- bismuth (space group Pmma, #51): PBEsol (remark: doubtful) D(E) averaged from about 0.4 eV below to about 0.4 eV above EF 0.545 states/eV per atom
- WMo₃STe₇ (space group Pm, #6): r2SCAN+D3(BJ) D(E) averaged from about 0.4 eV below to about 0.4 eV above EF 0.282 states/eV per atom
- TaW₃S₄Se₄ (space group P3m1, #156), +2.4% shear deformation between [11̄00] and [112̄0]: PBE+D3(BJ) D(E) averaged from about 0.4 eV below to about 0.4 eV above EF 0.195 states/eV per atom, elastic strain energy 2.787 meV/atom, shearing stress 1.988 GPa
- Au4Al5In3 (space group P-42m): PBE D(E) averaged from about 0.4 eV below to about 0.4 eV above EF 0.321 states/eV per atom
- Ta₃VSe₁₀ (space group Pm, #6): r²SCAN D(E) averaged from about 0.4 eV below to about 0.4 eV above EF 0.454 states/eV per atom
- W3VS8 (space group Imm2), +0.5% uniaxial strain along [100]: PBE+D3(BJ) D(E) averaged from about 0.4 eV below to about 0.4 eV above EF 0.237 states/eV per atom, elastic strain energy 0.276 meV/atom, stress along the uniaxial loading direction (positive for tension) 1.114 GPa
- Cr₂MoO₉ (space group Cmmm, #65): PW91 D(E) averaged from about 0.4 eV below to about 0.4 eV above EF 0.361 states/eV per atom
- BiScPI (space group P3m1, #156): PBE+D3(BJ) D(E) averaged from about 0.4 eV below to about 0.4 eV above EF 0.558 states/eV per atom
- trinickel boride (space group Pnma, #62), 3 GPa: WC D(E) averaged from about 0.4 eV below to about 0.4 eV above EF 0.883 states/eV per atom
- Ni (space group Fm-3m), no spin: MS2 (remark: doubtful) D(E) averaged from about 0.4 eV below to about 0.4 eV above EF 1.960 states/eV per atom
- AlB3P4 (space group C2/m): PBE+D3(BJ) (remark: doubtful) D(E) averaged from about 0.4 eV below to about 0.4 eV above EF 0.145 states/eV per atom
- PdNi6CuIn4 (space group Pmm2): r²SCAN D(E) averaged from about 0.4 eV below to about 0.4 eV above EF 0.649 states/eV per atom
- TaWMo₂S₈ (space group Imm2, #44): r2SCAN+rVV10 D(E) averaged from about 0.4 eV below to about 0.4 eV above EF 0.199 states/eV per atom
- Tl5Bi3 (space group I4/mcm), +1.5% uniaxial strain along [100], other dimensions held: LDA D(E) averaged from about 0.4 eV below to about 0.4 eV above EF 0.530 states/eV per atom, elastic strain energy 1.199 meV/atom, stress along the uniaxial loading direction (positive for tension) 0.825 GPa
- ordered W₀.₅Mo₀.₅Al₅ (space group P312, #149): r²SCAN D(E) averaged from about 0.4 eV below to about 0.4 eV above EF 0.176 states/eV per atom
- α-Ti₃C₂Si: PBEsol D(E) averaged from about 0.4 eV below to about 0.4 eV above EF 0.304 states/eV per atom
- TiMn2 (space group P63/mmc), -2.25% biaxial strain in the (0001) plane: PBEsol D(E) averaged from about 0.4 eV below to about 0.4 eV above EF 1.234 states/eV per atom, elastic strain energy 15.95 meV/atom, average in-plane stress (tensile positive) -9.266 GPa
- Nb4AlTe8 (space group F-43m), +3% biaxial strain in the (111) plane, other dimensions held: optB88-vdW D(E) averaged from about 0.4 eV below to about 0.4 eV above EF 0.595 states/eV per atom, elastic strain energy 17.32 meV/atom, average in-plane stress (tensile positive) 3.341 GPa
- Hf₂W₅N₇ (space group C2/m, #12): PBE D(E) averaged from about 0.4 eV below to about 0.4 eV above EF 0.374 states/eV per atom
- Au₃Cu₃Sn₅Bi (space group P3m1, #156), +2.4% isotropic strain within the (0001) plane: PBEsol D(E) averaged from about 0.4 eV below to about 0.4 eV above EF 0.377 states/eV per atom, elastic strain energy 11.07 meV/atom, average in-plane stress (tensile positive) 3.566 GPa
- LiInIr₄O₈ (space group F4̄3m, #216): PBE D(E) averaged from about 0.4 eV below to about 0.4 eV above EF 0.305 states/eV per atom
- AuCuSn2 (space group P-3m1), +3% biaxial strain in the (0001) plane: RPBE D(E) averaged from about 0.4 eV below to about 0.4 eV above EF 0.386 states/eV per atom, elastic strain energy 14.57 meV/atom, average in-plane stress (tensile positive) 3.256 GPa
- PtLiAu₂ (space group P2/m, #10): revPBE D(E) averaged from about 0.4 eV below to about 0.4 eV above EF 0.365 states/eV per atom
- W₃MoGeSi₇ (space group Pm, #6): PBEsol D(E) averaged from about 0.4 eV below to about 0.4 eV above EF 0.143 states/eV per atom
- Co2NiSi6 (space group Fmmm): PBEsol D(E) averaged from about 0.4 eV below to about 0.4 eV above EF 0.263 states/eV per atom
- iron(II) selenide (space group P6₃/mmc, #194), non-spin-polarized: MS2 D(E) averaged from about 0.4 eV below to about 0.4 eV above EF 0.572 states/eV per atom
- Ga3N2Sb (space group P3m1): PBEsol (remark: doubtful) D(E) averaged from about 0.4 eV below to about 0.4 eV above EF 0.214 states/eV per atom
- CrMn3O8 (space group C2/m): PBE D(E) averaged from about 0.4 eV below to about 0.4 eV above EF 0.291 states/eV per atom, spin polarization near the Fermi level -44.31 %, largest atomic spin magnetic moment 2.528 Bohr magnetons
- Ag₅In₃Sn₄ (space group Pmm2, #25): revPBE+D3(BJ) D(E) averaged from about 0.4 eV below to about 0.4 eV above EF 0.365 states/eV per atom
- vanadium diselenide (space group Pa3̄, #205): PBE+D3(BJ) D(E) averaged from about 0.4 eV below to about 0.4 eV above EF 0.647 states/eV per atom, spin polarization near the Fermi level 15.19 %, largest atomic spin magnetic moment 2.387 Bohr magnetons, E − E_1T 183.4 meV/atom
- TiRuO4 (space group P-421m), +0.5% uniaxial strain along [001]: r²SCAN D(E) averaged from about 0.4 eV below to about 0.4 eV above EF 0.471 states/eV per atom
- Ta₂WC₃ (space group C2/m, #12), 15 GPa: PBE D(E) averaged from about 0.4 eV below to about 0.4 eV above EF 0.342 states/eV per atom